* BiVLu2O8 in No. 82: CHGNet 0.3.0 (machine-learned potential) highest phonon frequency at q = 0 for the cell used in the calculation 688.4 1/cm
* LuSb5TeO12 in No. 1: MACE-MPA-0+D3(BJ) (machine-learned potential) highest phonon frequency at q = 0 for the cell used in the calculation 675.6 1/cm, ΔE_mix vs. R-3 Sb6TeO12 and R-3 Lu6TeO12 25.04 meV per atom
* PtNi2I9 in No. 143: MACE-MPA-0 (machine-learned potential) highest phonon frequency at q = 0 for the cell used in the calculation 148.7 1/cm
* Ag2CuTi3S8 in No. 166: r2SCAN meta-GGA highest phonon frequency at q = 0 for the cell used in the calculation 379.6 1/cm, ΔE_mix vs. R-3m Ti3Cu3S8 and R-3m Ti3Ag3S8 14.02 meV per atom
* PbSnCa8O10 in No. 75: SevenNet-0 (machine-learned potential) highest phonon frequency at q = 0 for the cell used in the calculation 410.6 1/cm, ΔE_mix vs. I4 Ca4PbO5 and I4 Ca4SnO5 0.911 meV per atom
* Pb3Sc4Ge5 in No. 8: PET-MAD-S 1.6 (machine-learned potential) highest phonon frequency at q = 0 for the cell used in the calculation 229.9 1/cm, ΔE_mix vs. Cmcm ScGe2 and Cmcm ScPb2 115.0 meV per atom
* Be3ZnCd2Se3Te3 in P31m: DFT (PBEsol) highest phonon frequency at q = 0 for the cell used in the calculation 501.8 1/cm, ΔE_mix vs. P3m1 BeCdSeTe and P3m1 BeZnSeTe -2.184 meV per atom, hole effective mass m_h* harmonically averaged over directions 0.312 m0, shear modulus (VRH average) 26.58 GPa, Hill Young's modulus E_H 69.08 GPa, Hill-averaged Poisson ratio 0.299
* Pt2Mo2TiTa3 in No. 107: PET-OMAD-S (machine-learned potential) highest phonon frequency at q = 0 for the cell used in the calculation 268.7 1/cm